Simulation summary

Within r2SCAN+rVV10 with HSE06 band edges, interstitial Si in SiSe2 in P21/c (in the growth that favours it most) is found to have a defect formation energy at mid-gap of 2.02 eV. Al-site Ni (Ni_Al) in rhombohedral CdAlSbS in R3m (under the most favorable growth conditions for the defect) was studied in r2SCAN+rVV10 with HSE06 band edges, where its defect formation energy at mid-gap equals 2.79 eV. The O self-interstitial (O_i) in monoclinic Ba2Y2O5 (barium yttrium oxide) in C2/m (under the most favorable growth conditions for the defect) was studied in r2SCAN with HSE06 band edges (remark: further charges may be stable), where its defect formation energy at mid-gap equals 0.81 eV. Within r2SCAN with HSE06 band edges, S-site F (F_S) in tetragonal AgInS2 (under the most favorable growth conditions for the defect) is found to have a defect formation energy at mid-gap of 0.77 eV.